Q: What does rev-vdW-DF2 give for the reaction MoO(C2H5)Cl2* + H* → MoOCl2* + C2H6* on the Mo(110) surface (remark: this method missed its lab check; the saddle is only one stage's, and another may be higher; DFT didn't follow the whole path)?
A: The E_act vs. separately adsorbed reactants is 1.38 eV.

Q: What does optB88-vdW//rev-vdW-DF2 give for the reaction H2* + O* → OH* + H* on Ru(10-11) (remark: the same calculation in rev-vdW-DF2 missed its lab check)?
A: The E_act vs. separately adsorbed reactants is 1.03 eV.

Task: estimate the r2SCAN+rVV10//rev-vdW-DF2 result for the reaction Rh(acac)* + O* → Rh* + CH3C(O)2CHC(CH3)O* on Rh(111) (acac: acetylacetonate) (remark: the same calculation in rev-vdW-DF2 missed its lab check; the saddle is only one stage's, and another may be higher; DFT didn't follow the whole path; the slab's lower magnetic state isn't used).
Answer: E_act vs. separately adsorbed reactants 1.42 eV

Task: estimate the rev-vdW-DF2 result for the H2* + Cl* → HCl* + H* step on the N/Ti-terminated (100) facet of TiN (remark: this method missed its lab check; freeing the products takes more than this barrier; a reactant or product has no intact minimum).
Answer: E_act vs. separately adsorbed reactants 1.78 eV

Task: estimate the rev-vdW-DF2 result for cyclo[CCCH2CH2CCHCH2CH](ads) + O(ads) → cyclo[CCCH2CHCCHCH2CH](ads) + OH(ads) on Ir(111) (remark: this method missed its lab check; the barrier may be too low, as DFT didn't follow the whole path).
Answer: E_act vs. separately adsorbed reactants 1.50 eV

Q: What does optB88-vdW//rev-vdW-DF2 give for the reaction of adsorbed Ti(C2H5)Cl3 with adsorbed H to form adsorbed TiCl3 and adsorbed C2H6 on the Al-terminated (110) facet of Al3Ti (remark: the same calculation in rev-vdW-DF2 missed its lab check)?
A: The E_act vs. separately adsorbed reactants is 0.82 eV.

Q: What does optB88-vdW//rev-vdW-DF2 give for the reaction NH* + O* → OH* + N* on Ni(111) (remark: the same calculation in rev-vdW-DF2 missed its lab check)?
A: The E_act vs. separately adsorbed reactants is 1.61 eV.

Q: What does RPBE//rev-vdW-DF2 give for the reaction RhCp(CO)2* + H* → Rh(CO)2* + CpH* on Si-terminated MnP-type RhSi(011) (axes b < a < c) (remark: the path may rise further; a lower path, on which other bonds change too, may exist; only an estimate, as no saddle converged)?
A: The E_act vs. separately adsorbed reactants is 1.33 eV.